We ran DFT (r2SCAN) on Zn2Au4La3 (C2/m, #12) and found that its unscreened plasma energy of free electrons is 4.06 eV, its least unscreened plasma energy over polarisations is 3.43 eV, its lowest plasmon is 12.09 eV, its plasmonic quality −ε1/ε2 at 633 nm is 1.2, its sunlight absorbed by an opaque piece is 33 % and its daylight through a 10 nm film is 42 %.